DFT results

ωB97X-D3(BJ) gives the gas-phase reaction MoO2(acac)2 + SiH(NH2)3 → MoH(O)2(acac) + Si(NH2)3(OC(CH3)(CHC(O)(CH3))) (second reactant: a molecular model of a hydride on nitride; surface modeled: silicon nitride; acac: acetylacetonate) a Mo-H distance (new bond in the first product) of 1.70 Å, a Mo-H Mayer bond order (new bond in the first product) of 0.92, a Hirshfeld charge on the Mo in the first product of 0.86 e, a Si-O distance (new bond in the second product) of 1.68 Å, a Si-O Mayer bond order (new bond in the second product) of 1.04 and a Hirshfeld charge on the Si in the second product of 0.49 e.
ωB97X-D3(BJ) gives the reactant complex of the gas-phase protolysis MoH2(EtCp)2 + CH3OH → MoH(CH3O)(EtCp)2 + H2 (in the singlet electronic state) a Mo-H distance (bond that the reaction breaks) of 1.67 Å, a Mo-H Mayer bond order (bond that the reaction breaks) of 0.84, a H-O distance (bond that the reaction breaks) of 0.97 Å, a H-O Mayer bond order (bond that the reaction breaks) of 0.89, a Mo-O distance (bond that the reaction forms) of 3.79 Å and a Mo-O Mayer bond order (bond that the reaction forms) of 0.00.